Simulation summary

Task: estimate the r2SCAN+rVV10 result for a gain peak (mostly the Si-O stretch of O bonded to Hf and Si) in the infrared difference spectrum (after less before, reacting groups only, field normal to the surface, 20 cm-1 line width) of the step Hf-O-H* + Hf(NMe2)4 → Hf-O-Hf(NMe2)3* + HNMe2 (earlier: HfCl4 binds at O-H and loses Cl as HCl, then H2O replaces the grafted group's Cl with OH, releasing HCl (three times)) on α-cristobalite SiO2(101) with 4.9 single silanols per nm² (1.6 nm² cell) (remark: not checked against measurements; the product may have lower forms).
Answer: infrared intensity gained (per cell, as that of one line of the same height) 24 km/mol